Calculated properties

- NiAuIn in Imma, +3% uniaxial strain along [010]: BLYP density of states N(E) averaged over approximately EF ± 0.2 eV 0.362 states/eV per atom, elastic strain energy 3.016 meV/atom, axial stress under uniaxial loading (tensile positive) 1.634 GPa
- K₂SSb₂SeTe₂ in P1, no. 1: r²SCAN total (electronic + ionic) dielectric constant 16.4
- PbSe₂ in I4/mcm, no. 140, biaxial ε∥ = +1.5%, (001) plane: PET-MAD-S 1.6 (machine-learned potential) mean atomic volume 27.8 Å³ per atom
- BaNi₂P₂ in I4/mmm, no. 139, external pressure of 3 GPa: CHGNet 0.3.0 (machine-learned potential) lowest zone-center optical phonon frequency (negative if imaginary) 90.23 cm^-1
- Br₆F₃Lu₂Y in C2/m, no. 12: rVV10 lowest zone-center optical phonon frequency (negative if imaginary) 40.22 cm^-1
- GaOSr₃ in Pm3̄m, no. 221: TPSS formation energy -1.26 eV per atom
- HgSc₈ZnZr₂ in I4/mmm, no. 139, +2% strain applied along the [110] axis: GGA-PBEsol theoretical band gap 0.00 eV
- MgCu2Se2 in P-3m1: MS2 theoretical smallest direct gap 0.751 eV